First-principles data

Task: estimate the r2SCAN result for AgFeSe2 (P-4m2).
Answer: separation ΔE between the top valence band and the next lower band at the hole band edge 0.64 eV, smallest vertical gap to the next band up among states near the conduction band edge 0.05 eV and minimum energy spacing between the highest and second-highest valence bands near the band edge 0.63 eV

Task: estimate the r2SCAN+rVV10 result for Ag2FeGaTe4 (P-4m2).
Answer: separation ΔE between the top valence band and the next lower band at the hole band edge 0.35 eV, smallest vertical gap to the next band up among states near the conduction band edge 0.04 eV and minimum energy spacing between the highest and second-highest valence bands near the band edge 0.25 eV

Task: estimate the r2SCAN+rVV10 result for BiKMn (P4/nmm).
Answer: separation ΔE between the top valence band and the next lower band at the hole band edge 0.00 eV, smallest vertical gap to the next band up among states near the conduction band edge 0.50 eV and minimum energy spacing between the highest and second-highest valence bands near the band edge 0.00 eV

Task: estimate the r2SCAN result for Hf2Li10MoN8 (P21).
Answer: separation ΔE between the top valence band and the next lower band at the hole band edge 0.01 eV and smallest vertical gap to the next band up among states near the conduction band edge 0.07 eV

Task: estimate the r2SCAN result for LiAl7Si2N10 (P21).
Answer: separation ΔE between the top valence band and the next lower band at the hole band edge 0.00 eV, smallest vertical gap to the next band up among states near the conduction band edge 0.97 eV, minimum energy spacing between the highest and second-highest valence bands near the band edge 0.00 eV, absolute CBM offset between spin channels 0.00 eV and splitting between the spin-up and spin-down valence band maxima 0.00 eV

Q: What does r2SCAN+rVV10 give for Bi4Br2Ru (C2/m)?
A: The separation ΔE between the top valence band and the next lower band at the hole band edge is 0.75 eV, the smallest vertical gap to the next band up among states near the conduction band edge is 0.28 eV, the minimum energy spacing between the highest and second-highest valence bands near the band edge is 0.21 eV and the average in-plane m_h* is 2.13 mₑ.

Task: estimate the r2SCAN+rVV10 result for CrI3Rb (C2/c).
Answer: separation ΔE between the top valence band and the next lower band at the hole band edge 1.13 eV, smallest vertical gap to the next band up among states near the conduction band edge 1.91 eV and minimum energy spacing between the highest and second-highest valence bands near the band edge 0.91 eV

Q: What does r2SCAN+rVV10 give for Ba3Ag2Te4 (Cm)?
A: The separation ΔE between the top valence band and the next lower band at the hole band edge is 0.08 eV, the smallest vertical gap to the next band up among states near the conduction band edge is 0.15 eV, the minimum energy spacing between the highest and second-highest valence bands near the band edge is 0.08 eV, the absolute CBM offset between spin channels is 0.00 eV and the splitting between the spin-up and spin-down valence band maxima is 0.00 eV.

Task: estimate the r2SCAN+rVV10 result for IMg2Sb (R-3m).
Answer: separation ΔE between the top valence band and the next lower band at the hole band edge 0.00 eV and electron DOS effective mass m*_DOS (limited) 1.81 mₑ

Task: estimate the r2SCAN result for AsMoTe2 (P-3m1).
Answer: separation ΔE between the top valence band and the next lower band at the hole band edge 0.34 eV, smallest vertical gap to the next band up among states near the conduction band edge 0.00 eV, minimum energy spacing between the highest and second-highest valence bands near the band edge 0.31 eV and average in-plane hole effective mass (r2SCAN) 1.45 mₑ